DFT results

With HSE, we obtain for monoclinic scandium indium aluminum oxide (ScInAl2O6) [No. 8] (in the InGaAl2O6 lattice) a calculated smallest direct gap of 4.712 eV.
Calculations on C$_{7}$H$_{6}$N$_{4}$S [No. 2] (under an applied pressure of 0.5 GPa) with DD-RSH-CAM yield a calculated smallest direct gap of 4.295 eV.
With HSE, we obtain for Mg3ZnSTe3 [R3m] a mean electron effective mass of 0.19 electron masses.
With optB88-vdW, we obtain for Ag3VF7 [Cm] a net magnetic moment of 0.09 μB per atom.
Calculations on NaCl [No. 160] (biaxial ε$_{∥}$ = +1.5%, (11$\bar{2}$0) plane) with GGA-PBEsol yield a mean electron effective mass of 0.48 electron masses.
Calculations on SbS$_{3}$ [No. 63] with r²SCAN yield a calculated band gap of 0.00 eV.
Calculations on Fe2P2O7 [P21/c] with SCAN (remark: doubtful) yield a hole mass (harmonic mean over directions) of 9.055 m_e.
Calculations on MnAu$_{2}$Ag$_{6}$ [No. 2] (-2% [100] uniaxial strain) with GGA-PBEsol (remark: doubtful) yield an energy relative to the unstrained cell of 1.297 meV/atom.